Simulation summary

crystal & space group & functional & elastic constant C44 [GPa] & Poisson's ratio (Hill average) & longitudinal speed of sound in a polycrystal [km/s] & transverse speed of sound in a polycrystal [km/s] & elastic Debye temperature [K] \\
\hline
HfCu4Te4 & #121 & PET-OMAD-S (machine-learned potential) & 28.84 & 0.302 & 3.567 & 1.899 & 218.9 \\